Ta2Nb3Mo2 [R-3m] / r²SCAN / optical dielectric constant (real part, 633 nm) -3.2 / ε2 at 633 nm 24
Ag2RhV2S6 [P-1, #2] / r²SCAN / Ag 4d orbital occupancy per atom 9.8 / normalized first moment of the occupied Ag 4d projected density of states about the VBM -3.73 eV / Rh 4d orbital occupancy per atom 7.8 / normalized first moment of the occupied Rh 4d projected density of states about the VBM -2.94 eV / V 3d orbital occupancy per atom 3.7 / normalized first moment of the occupied V 3d projected density of states about the VBM -2.14 eV
Zr4C2BiAs [P-6m2, #187] / r²SCAN / DOS(EF) 0.48 per eV per atom
La6Mg2N [Fm-3m, #225] / r²SCAN / number of electrons outside the atoms per formula unit 0.18
CoHfBr6 [P-31c] / r²SCAN+U+rVV10 / formation energy -1.24 eV atom⁻¹
PtSc6O12 [R-3, #148] / r²SCAN / plasma energy ħω_p 0.58 eV / Fermi velocity vF (rms) 0.90 ×10⁵ m/s / ρ0 × λ 146 ×10⁻¹⁶ Ω m² / minimum unscreened plasma frequency 0.49 eV / Drude plasma energy (maximum over directions) 0.72 eV / figure of merit ρλ along the optimal transport axis 98.8 ×10⁻¹⁶ Ω m²
LaPt3B [Imma, #74] / r²SCAN / Im ε_inter at ħω = 0.5 eV 59 / Im ε_inter at ħω = 0.75 eV 40 / Im ε_inter at ħω = 1 eV 31 / Im ε_inter at ħω = 1.25 eV 32 / Im ε_inter at ħω = 1.5 eV 24 / Im ε_inter at ħω = 2 eV 18
Rb4IrO4 [C2/m, #12] / r²SCAN / density-of-states mass of conduction electrons 10 mₑ / CB effective density of states at 300 K 8.4e+20 cm^-3 / separation between the lowest conduction band and the next one of the same spin 0.00 eV / hole effective mass mh* 18 mₑ / effective hole mass for density of states calculations 14 mₑ / effective DOS Nv (T = 300 K) 1.4e+21 cm^-3